Compound, Symmetry, System, Theory, Remark, Theoretical electronic band gap [eV]
monoclinic Zr2NiCu(010), P21/m, thickness t = 4.1 Å, r2SCAN+rVV10, -, 0.00
orthorhombic TiCo2NiSi2(100), Pmn21, thickness t = 7.2 Å, HISS, -, 0.00
tetragonal Ta3Mo2Fe(101), P4/mmm, thickness t = 9.0 Å, HISS, -, 0.00
monoclinic ScSbS3, P21/m, -, r2SCAN+rVV10, -, 0.89
InAl4P2As3, Imm2, -, HSE06, -, 1.87
trigonal SrCaAu2Ga2(11-20), P-3m1, thickness t = 4.6 Å, HISS, -, 0.00
hexagonal Sc3AgAl3Ge2(10-10), P-62m, thickness t = 5.8 Å, vdW-DF3-opt2, -, 0.00
hexagonal YFBr2, P63/mmc, "atomically thin sheet, layer count 2", rSCAN, -, 4.43
monoclinic Sr2Pt2Al3(001), C2/m, thickness t = 12.9 Å, r2SCAN+SOC, -, 0.00
tetragonal HfFe4Ge2(100), P42/mnm, thickness t = 10.4 Å, r2SCAN, -, 0.00
rhombohedral Ag2RuBr6, R-3, "atomically thin sheet, layer count 2", HISS, -, 1.55
orthorhombic CrCoP, Pnma, -, HSE06, -, 0.00
monoclinic YCu3P2(001), C2/m, thickness t = 6.3 Å, r2SCAN, -, 0.00
CaCrO3, -, "(001)-oriented film, roughly 8 Å in thickness, outermost O sites occupied by Se", HSE06, doubtful, 0.71
MnIr4, I4/m, "(110) surface, 8.5 Å film", HISS, not the ground state, 0.00
Sr4Mg3Zn2, C2/m, -, SG4, -, 0.00
CrIr5, Cmmm, "(010) surface, 17.0 Å film", HSE06, -, 0.00
tetragonal Ta5Rh4Pd(101), P4/mmm, thickness t = 8.4 Å, r2SCAN+SOC, -, 0.00
RhIn2, -, "(10-10) film, about 13 Å thick", r2SCAN, -, 0.00
tetragonal CsNa2TaS4, I-42m, -, HSE06, -, 3.57
trigonal ScGaAl2O6, P-3m1, -, HSE06, -, 5.21
rhombohedral CsSrBr3(11-20), R3c, thickness t = 16.7 Å, HSEsol, -, 5.26
LiCl, -, "(110) film, about 12 Å thick", LDA, -, 3.87
CsClF6, R-3m, -, r2SCAN, -, 3.40